Within DFT-r2SCAN, NbRuIrCo (Pmmm) (-1.6% biaxial strain in the (001) plane) is found to have a mean density of states in a window of roughly ±0.2 eV centred on EF of 0.786 states/eV per atom, a mean Fermi velocity ⟨vF⟩ of 4.226 10⁵ m/s, an E_strain of 10.71 meV atom⁻¹ and a mean in-plane stress σ∥ (positive = tensile) of -7.901 GPa.
CsMgSbBr6 (P312, trigonal) (pressurized to 3 GPa) was studied in DFT-r2SCAN, where its ΔV/V0 equals -16.81 %.
Within SCAN+rVV10, In4Sb3As (Pm-3m) is found to have a V/N of 26.3 Å³/atom.
Within DFT-PBEsol, GePbCSn (P-4m2, tetragonal) is found to have a mean density of states in a window of roughly ±0.2 eV centred on EF of 0.224 states/eV per atom, a GH of 23.44 GPa, a Hill-averaged Young's modulus of 62.96 GPa, an elastic tensor component C11 of 93.15 GPa, an elastic tensor component C12 of 62.74 GPa and an elastic tensor component C13 of 53.99 GPa.
NiCu3Ag2 (P-3m1, trigonal) (ε_[0001] = -1%, uniaxial) was studied in EAM (force field) (remark: without LO-TO splitting), where its maximum zone-center phonon frequency (no LO-TO splitting) equals 265 cm^-1.
Cd3Pt4In (I4/mmm, tetragonal) was studied in PET-OMAD-S (machine-learned potential), where its V/N equals 16.8 Å³/atom.
Zr2Co2Ag (Immm, orthorhombic) (lattice fixed to that of Zr2Co2Cu) was studied in DFT-r2SCAN, where its theoretical VBM–CBM gap equals 0.00 eV.
Within AFQMC, germanium disulfide (P42/nmc, tetragonal) is found to have an atomisation energy per atom of 3.737 eV per atom. Experimentally, GeS2 (phase not stated) has a cohesive energy of 3.63 eV per atom (heats of formation).
Within SOGGA, MgHfGa2 (P4/mmm, tetragonal) is found to have a minimum optical phonon frequency ω_min at the Γ point (imaginary modes negative) of 128.6 cm^-1.
magnesium selenide (Pmmn, orthorhombic) was studied in DFT-r2SCAN, where its GH equals 13.29 GPa, its Hill-averaged Young's modulus equals 35.34 GPa, its νH equals 0.329, its isotropic aggregate VP equals 4.131 km s⁻¹ and its vt (polycrystal) equals 2.085 km s⁻¹.
BaIrZnIn (R3m, rhombohedral) was studied in r²SCAN+rVV10 (remark: doubtful: it includes the strain energy of another functional's geometry), where its enthalpy of formation equals -0.35 eV per atom.
TiGe (Cmcm, orthorhombic) was studied in DFT-HSE06, where its V/N equals 17.7 Å³/atom.
wurtzite cadmium sulfide was studied in DFT-r2SCAN, where its minimum optical phonon frequency ω_min at the Γ point (imaginary modes negative) equals 42.29 cm^-1.
Within DFT-r2SCAN, Pb2Sn3HgTe6 (Cm, monoclinic) is found to have an enthalpy of formation of -0.30 eV per atom.
Cu2CdGeSSe3 (Cm, monoclinic) was studied in LAK (remark: doubtful: it includes the strain energy of another functional's geometry), where its enthalpy of formation equals -0.48 eV per atom.
sphalerite-type cadmium selenide (+2% biaxial (110) strain at constant perpendicular cell length) was studied in DFT (LDA), where its E_strain equals 7.939 meV atom⁻¹ and its mean in-plane stress σ∥ (positive = tensile) equals 2.418 GPa.
Within DFT-r2SCAN, PbHg2ZnS4 (R3m) (on the lattice of CdHg2ZnS4) is found to have a theoretical lowest direct bandgap of 1.184 eV.
Within HISS, YNiHgGe2 (I-4m2) (on the lattice of YNiHgSi2) is found to have a theoretical VBM–CBM gap of 0.00 eV.
Within DFT-r2SCAN, FrAgCu2Se2 (C2/m, monoclinic) (-1% (010) biaxial strain) is found to have an a of 9.832 angstrom, a lattice parameter b of 5.382 angstrom, a length of lattice vector c of 7.210 angstrom, a ρ_calc of 5.363 g/cc, a mean nearest-neighbour distance of 2.552 angstrom and a shortest Se–neighbor distance in the first coordination shell of 2.277 angstrom.
Within DFT-PBEsol, NiPtAu8 (P4/m) (remark: doubtful: the average over energy may be far from the value at the Fermi level itself, and can even change the other way) is found to have a mean density of states in a window of roughly ±0.4 eV centred on EF of 0.588 states/eV per atom.
Within WC, ilmenite-type zinc metastannate (R-3, rhombohedral) is found to have a minimum optical phonon frequency ω_min at the Γ point (imaginary modes negative) of 127.8 cm^-1.
Within DFT-HSE06, calcium zinc oxysulfide (P63mc, hexagonal) is found to have a theoretical VBM–CBM gap of 4.06 eV. Experiment gives CaZnOS (P63mc) a band gap of 3.7 eV (hexagonal).
CdZn4S3Te2 (R3m, rhombohedral) (pressurized to 1 GPa) was studied in r²SCAN+rVV10+SOC, where its V/N equals 23.5 Å³/atom.
Y2Sc2CSb2 (I4/mmm, tetragonal) was studied in DFT (LDA), where its mean density of states in a window of roughly ±0.2 eV centred on EF equals 0.878 states/eV per atom.